DFT results

When orthorhombic Ti<sub>5</sub>As<sub>3</sub> (Pnma, #62) is calculated with r²SCAN, the nearest neighbours (Ti–As) is 2.48 Å.
We ran r2SCAN with spin–orbit coupling on free carriers (electrons) in orthorhombic CsBF<sub>4</sub> (Pnma, #62) and found that its Seebeck coefficient at 900 K (doping 1e+18 per cm³) is -560 μV/K, its Seebeck coefficient at 900 K (doping 1e+19 per cm³) is -363 μV/K and its Seebeck coefficient at 900 K (doping 1e+20 per cm³) is -177 μV/K.
We ran r²SCAN on YTa7O19 (P-6c2) and found that its strongest infrared line is 270 cm-1, its strongest infrared line's intensity is 5178 km/mol, its total infrared intensity is 45705 km/mol and its highest polar longitudinal frequency is 991 cm-1.
We ran r2SCAN+U on trigonal NiSrTeO<sub>6</sub> (P312, #149) (for T = 300 K) and found that its median free path (heat carriers) is 32 nm, its median speed (heat carriers) is 2.9 km/s and its median lifetime (heat carriers) is 12 ps.
We ran r2SCAN with spin–orbit coupling on monoclinic GaCaSrGeN (P2<sub>1</sub>/m, #11) (remark: The undoped crystal's own electrons and holes change the coefficient by 10 μV/K or more up to 10¹⁸ per cm³ at 300 K, up to 10¹⁹ at 600 K and up to 10²⁰ at 900 K, and the second set's often at heavier doping and lower temperature too. Those values hang on the gap, and on giving electrons and holes the same relaxation time. r2SCAN usually makes a gap too narrow. HSE06 gives these bands a gap of 0.49 eV) and found that its undoped Seebeck coefficient (best conducting, 300 K) is 279 μV/K, its undoped Seebeck coefficient (best conducting, 600 K) is 186 μV/K, its undoped Seebeck coefficient (best conducting, 900 K) is 158 μV/K, its undoped Seebeck coefficient (second, 300 K) is -283 μV/K, its undoped Seebeck coefficient (second, 600 K) is -204 μV/K and its undoped Seebeck coefficient (second, 900 K) is -172 μV/K.
When chalcopyrite CdSiAs<sub>2</sub> (for T = 600 K) is calculated with r²SCAN, the cubic forces at classical thermal displacements percent of harmonic is 25, the four phonon percent of heat carrying phonons scattering is 24 and the tunnelling percent of conductivity is 4.
When triclinic Er<sub>2</sub>(C<sub>2</sub>O<sub>4</sub>)(HPO<sub>3</sub>)<sub>2</sub>·4H<sub>2</sub>O (P-1, #2) is calculated with r²SCAN, the electronic permittivity is 2.61, the ionic permittivity is 3.49, the refractive index is 1.61, the birefringence is 0.087, the reflectance below the gap is 0.055 and the electronic polarisability is 25.3 Å³ per formula unit.
We ran r2SCAN with spin–orbit coupling on holes in LaMgGa (P-62m) (remark: The undoped crystal's own electrons and holes change the coefficient by 10 μV/K or more up to 10²⁰ per cm³ at 300 K, up to 10²¹ at 600 K and up to 10²¹ at 900 K, and the second set's often at heavier doping and lower temperature too. Those values, of which some even have their sign reversed, hang on the overlap, and on giving electrons and holes the same relaxation time. r2SCAN can close a real gap. HSE06 gives these bands no gap) and found that its Seebeck coefficient at 600 K (doping 1e+18 per cm³) is -19 μV/K, its Seebeck coefficient at 600 K (doping 1e+19 per cm³) is -18 μV/K, its Seebeck coefficient at 600 K (doping 1e+20 per cm³) is -5 μV/K and its Seebeck coefficient at 600 K (doping 1e+21 per cm³) is 64 μV/K.
When orthorhombic Cd<sub>3</sub>TeS<sub>2</sub> (Fdd2, #43) is calculated with r2SCAN+rVV10, the rms displacement at 298 K (S, a) is 0.129 Å, the rms displacement at 298 K (S, b) is 0.122 Å and the rms displacement at 298 K (S, c) is 0.123 Å.
When monoclinic ScFeBa<sub>2</sub>O<sub>5</sub> (P2<sub>1</sub>/m, #11) is calculated with r2SCAN+U (remark: without LO-TO splitting), the highest zone-center phonon is 734 cm-1.
When holes in Sr2HfSnO6 (P21/c) is calculated with r2SCAN with spin–orbit coupling, the Seebeck coefficient at 900 K (doping 1e+18 per cm³) is 879 μV/K, the Seebeck coefficient at 900 K (doping 1e+19 per cm³) is 681 μV/K, the Seebeck coefficient at 900 K (doping 1e+20 per cm³) is 483 μV/K and the Seebeck coefficient at 900 K (doping 1e+21 per cm³) is 286 μV/K.
When monoclinic SmPO<sub>4</sub> (P2<sub>1</sub>/c, #14) (for T = 600 K) is calculated with r²SCAN, the lattice thermal conductivity is 2.0 W/(m K), the isotopically pure lattice thermal conductivity is 2.0 W/(m K), the lattice thermal conductivity in 100 nm grains is 1.8 W/(m K), the lattice thermal diffusivity is 0.66 mm²/s, the isochoric heat capacity is 3.03 MJ/(m³ K) and the heat capacity weighted anharmonic linewidth percent of frequency is 3.7.